Compound & System & Method & Remark & Result \\
\hline
indium-doped ZrO$_{2}$ in the polar Pca2_1 phase, In on 12.5% of cation sites with compensating V_O on 3.12% of O sites & σ = 0, Zr$_{28}$In$_{4}$O$_{62}$ SQS (one configuration), monodomain, direction 1 = longest axis, direction 3 = +P defined from the fluorite structure & HSE06 & not checked against measurements & C11 304 GPa; C22 371 GPa; C33 366 GPa; C23 127 GPa; C13 90 GPa; C12 123 GPa \\
dissociative ionization of gaseous AlH$_{3}$(PH$_{3}$) by electron impact to give AlH$_{3}$ + PH$_{3}$⁺ + 2 e⁻ & - & B2GP-PLYP-D3(BJ)//ωB97X-D3(BJ) & not checked against measurements & thermochemical threshold E$_{th}$(0 K) 10.27 eV \\
Hf(NEtMe)4 adsorbed on fluorinated wurtzite ZnO(10-10), with 11.9 F per nm² & molecular adsorbate, areal density 0.50 nm⁻² & r2SCAN+rVV10 & the surface is metastable, as it has a lower form; a bond of the surface opens & shortest Hf_ads–F_surf bond distance 2.15 Å; shortest N_ads–Zn_surf bond distance 1.95 Å; largest change in Hf-N bond length on adsorption 0.272 Å; largest change in C-N bond length on adsorption 0.036 Å; largest change in C-H bond length on adsorption -0.010 Å \\
pyridine adsorbed on bare rutile TiO2(110) & molecular adsorbate, areal density 0.87 nm⁻² & r2SCAN+rVV10 & - & distortion energy of the surface on adsorption 0.32 eV; adsorbate distortion energy 0.02 eV; interaction energy between the distorted adsorbate and distorted surface -1.86 eV; nonlocal dispersion contribution to the adsorption energy -0.36 eV \\
ring opening of adsorbed cyclo[CCCHCHCHCH] to CCHCHCHCHC* on Ru(10-11) & - & harmonic transition-state theory on rev-vdW-DF2 & this method missed its lab check on barriers & log10 k$_{f}$(200 °C) in s⁻¹ 0.5; log10 k$_{f}$(300 °C) in s⁻¹ 2.8; log10 k$_{f}$(400 °C) in s⁻¹ 4.4; log10 k$_{r}$ (s⁻¹) for the reverse reaction at 300 °C -3.6 \\
gas-phase dissociation Ru(allyl)I(CO)⁺ → Ru(allyl)I + CO⁺ & - & ωB97M-V//ωB97X-D3(BJ) & not checked against measurements & dissociation energy (T = 0 K) 8.02 eV \\
m-zirconium oxide & As$_{\mathrm{O}}$, charge +2, spin 1/2, on the O site with 3 Zr at a mean 2.09 Å, about C1 symmetry, nucleus: Zr with 6 O at 2.03 to 2.34 Å and 1 As at 2.86 Å, 2.86 Å from the atom with the most spin & HSE06 & this charge is never the stable one & e²qQ/h (⁹¹Zr) -42.8 MHz; asymmetry parameter η 0.87; integrated spin magnetization in the atom's Voronoi volume 0.100 electrons; N$_{s}$↑ − N$_{s}$↓ in the atom's PAW sphere 0.010 electrons; net p-electron spin within the atom's projector augmented-wave sphere 0.005 electrons; d-projected spin magnetization within the atom's PAW sphere 0.042 electrons \\
charge-compensated wurtzite Ga$_{0.75}$Sc$_{0.25}$N with 4.17% of the cation sites and 4.17% of the N sites vacant & cell and ions relaxed to zero stress, single Ga$_{34}$Sc$_{12}$N$_{46}$ SQS cell & r2SCAN & not checked against measurements & static dielectric constant perpendicular to c at fixed strain 11.53; ε$_{33}$^S (static) 13.34 \\
bare (111)-oriented copper surface & ordered monolayer of the phosphonic acid C6H2F5O3P (R-PO(OH)2 → RPO3H* + ½ H2, R = pentafluorophenyl), packing density 2.6 molecules/nm², 1 per supercell & BEEF-vdW on rev-vdW-DF2 geometries & this kind of calculation missed its lab check; such changes were mostly too negative & overlayer-induced change in work function ΔW 0.01 eV \\
amorphous InGaZnO$_{4}$ with a low mass density of 5.53 g cm⁻³ & O atom (bonded to 2 In and 1 Ga; 2.95 Å from the defect) at an O vacancy (charge +2; the missing O was bonded to 1 In, 1 Ga and 2 Zn; nearest metals Ga at 2.4 Å, In at 2.5 Å, Zn at 2.5 Å, Zn at 2.8 Å and Ga at 3.2 Å) & LAK on r2SCAN geometries & such values missed their lab check; a learned potential made the glass & C_Q (e²qQ/h) of ¹⁷O 5.60 MHz \\
gas-phase reaction Sr(OiPr)2 → Sr(OH)(OiPr) + propene & - & PBE0-D3(BJ) & not checked against measurements & reaction enthalpy ΔH$_{r}$ at T = 298 K 71.6 kJ/mol; reaction entropy ΔS$_{r}$ (298 K, 1 bar) 176 J/(mol K) \\
amorphous In-Ga-Zn-O (In:Ga:Zn = 1:3:6) & Zn atom (bonded to 5 O; 3.78 Å from the defect) at interstitial H (charge +1; as a hydroxyl; nearest metals Ga at 2.3 Å, Zn at 2.5 Å, In at 2.6 Å, In at 2.9 Å and Ga at 2.9 Å) & LAK on r2SCAN geometries & such values missed their lab check; a learned potential made the glass & ⁶⁷Zn quadrupolar coupling constant C_Q 14.7 MHz \\